Calculated properties

At the GGA-PBE level, Cs2Cr2Se3 in P21/m shows a crystal density of 4.04 g/cc, a decomposition energy (negative if stable) of 98 meV per atom and a cohesive energy of 3.21 eV per atom.